According to r2SCAN+rVV10, cubic AlAs(110) with a 3C-Ag(110) overlayer (remark: this method failed a lab check: work of separation) has a work of separation of 1.21 J/m2. According to r2SCAN+rVV10, cubic BaSnO3(100) with a tetragonal LaOF(001) overlayer has a work of separation of 1.99 J/m2, a shortest distance across the interface of 1.99 Å and a potential step due to the interface dipole of 1.64 eV. At the r2SCAN+rVV10 level, Fd-3m LuIr2(111) on Pm-3m MgAu(111) shows a work of separation of 2.94 J/m2, a shortest distance across the interface of 2.62 Å and a work function of LuIr2 minus that of MgAu of -0.363 eV. At the r2SCAN+rVV10 level, Fm-3m KF(100) on Fm-3m MgS(100), fit 2 shows a work of separation of 0.369 J/m2, a shortest distance across the interface of 1.99 Å and a potential step due to the interface dipole of -2.84 eV. According to r2SCAN+rVV10, Fm-3m TiC(100) on Cmce LaOS(201) (remark: this method failed a lab check: work of separation) has a work of separation of 1.10 J/m2. At the r2SCAN+rVV10 level, cubic CsF(110) with a CrVO4-type InVO4(001) overlayer shows a work of separation of 1.21 J/m2, a shortest distance across the interface of 2.00 Å and a potential step due to the interface dipole of 1.84 eV. According to r2SCAN+rVV10, cubic BaZrO3(100) with a fcc Cu(111) overlayer (remark: this method failed a lab check: work of separation) has a work of separation of 1.05 J/m2. According to r2SCAN+rVV10, GaSe(0001) [P63/mmc] with a hexagonal Re(0001) overlayer (remark: this method failed a lab check: work of separation) has a work of separation of 1.09 J/m2. At the r2SCAN+rVV10 level, two-layer BiOCl shows a work of separation of 0.403 J/m2, a shear stiffness of 35.4 GPa/nm and an interlayer distance between facing atomic planes of 2.23 Å. According to r2SCAN+rVV10, P63/mmc Ti2InN(0001) on Fm-3m MgO(100) (remark: this method failed a lab check: work of separation) has a work of separation of 0.864 J/m2. At the r2SCAN+rVV10 level, cubic C(100) with a cubic ScN(100) overlayer shows a work of separation of 1.19 J/m2, a shortest distance across the interface of 1.50 Å and a potential step due to the interface dipole of -2.06 eV. At the r2SCAN+rVV10 level, tetragonal CuGaSe2(103) with a tetragonal Cu2CdSnS4(103) overlayer shows a work of separation of 1.36 J/m2, a shortest distance across the interface of 2.27 Å and a potential step due to the interface dipole of -0.559 eV. At the r2SCAN+rVV10 level, face-centered cubic Au(111) with an orthorhombic HfSi2(010) overlayer shows a work of separation of 2.83 J/m2, a shortest distance across the interface of 2.47 Å and a work function of HfSi2 minus that of Au of -0.877 eV. According to r2SCAN+rVV10, cubic GaAs(111)B with an orthorhombic KO(111) overlayer, fit 2 has a work of separation of 0.826 J/m2, a shortest distance across the interface of 1.88 Å and a potential step due to the interface dipole of -2.82 eV. According to r2SCAN+rVV10, orthorhombic SrCaSn(001) with a cubic YZn(111) overlayer (remark: this method failed a lab check: work of separation) has a work of separation of 1.62 J/m2. According to r2SCAN+rVV10, cubic Ge(111) with a trigonal ThCu2P2(0001) overlayer has a work of separation of 1.66 J/m2, a shortest distance across the interface of 2.39 Å and a potential step due to the interface dipole of -0.356 eV. According to r2SCAN+rVV10, orthorhombic SrZrO3(001) with a hexagonal Nb2GaC(0001) overlayer (remark: this method failed a lab check: work of separation) has a work of separation of 2.00 J/m2. According to r2SCAN+rVV10, body-centered cubic Nb(111) with a cubic Ir(111) overlayer has a work of separation of 4.96 J/m2, a shortest distance across the interface of 2.50 Å and a work function of Ir minus that of Nb of 1.72 eV. According to r2SCAN+rVV10, F-43m SiGe(110) on R-3m Ca2PI(10-11) has a work of separation of 0.623 J/m2, a shortest distance across the interface of 2.32 Å and a potential step due to the interface dipole of 1.57 eV. At the r2SCAN+rVV10 level, rhombohedral ZnGeO3(0001) with a hexagonal LaGa2(0001) overlayer (remark: this method failed a lab check: work of separation) shows a work of separation of 1.78 J/m2. At the r2SCAN+rVV10 level, cubic ScAl3(100) with a B1 NdTe(100) overlayer shows a work of separation of 1.31 J/m2, a shortest distance across the interface of 3.05 Å and a work function of NdTe minus that of ScAl3 of -1.45 eV. According to r2SCAN+rVV10, Pm-3m TiRu(100) on Pa-3 RuSe2(100) (remark: this method failed a lab check: work of separation) has a work of separation of 3.17 J/m2. At the r2SCAN+rVV10 level, Pm-3m Sc3InN(111) on R-3m RbDyO2(0001), fit 2 (remark: this method failed a lab check: work of separation) shows a work of separation of 0.440 J/m2. At the r2SCAN+rVV10 level, half-Heusler LiAlSi(110) with a cubic InP(110) overlayer shows a work of separation of 1.90 J/m2, a shortest distance across the interface of 2.42 Å and a potential step due to the interface dipole of 0.489 eV. At the r2SCAN+rVV10 level, I4/mmm Y2BiO2(001) on P63/mmc Nb2AlC(0001) shows a work of separation of 3.24 J/m2, a shortest distance across the interface of 2.80 Å and a work function of Y2BiO2 minus that of Nb2AlC of 0.274 eV. According to r2SCAN+rVV10, cubic SrTe(100) with a cubic Sc2O3(100) overlayer has a work of separation of 0.988 J/m2, a shortest distance across the interface of 2.34 Å and a potential step due to the interface dipole of -0.900 eV. At the r2SCAN+rVV10 level, P-6m2 TaN(11-20) on I-42d AgAlTe2(101) (remark: this method failed a lab check: work of separation) shows a work of separation of 1.82 J/m2. At the r2SCAN+rVV10 level, NaCl-type InTe(100) with an orthorhombic NiSi(111) overlayer shows a work of separation of 1.69 J/m2, a shortest distance across the interface of 2.45 Å and a work function of NiSi minus that of InTe of 0.142 eV. At the r2SCAN+rVV10 level, P42/mnm GeO2(100) on C2/c Bi2Se3O10(11-1) shows a work of separation of 0.610 J/m2, a shortest distance across the interface of 1.97 Å and a potential step due to the interface dipole of 0.896 eV. At the r2SCAN+rVV10 level, cubic SrTiO3(100) with a fcc Cu(100) overlayer, fit 2 (remark: this method failed a lab check: work of separation) shows a work of separation of 1.19 J/m2. At the r2SCAN+rVV10 level, t-ZrO2(101) with a fcc Cu(110) overlayer, fit 2 (remark: this method failed a lab check: work of separation) shows a work of separation of 1.08 J/m2. According to r2SCAN+rVV10, cubic PbSe(100) with a cubic KCl(100) overlayer has a work of separation of 0.445 J/m2, a shortest distance across the interface of 3.27 Å and a potential step due to the interface dipole of -0.778 eV.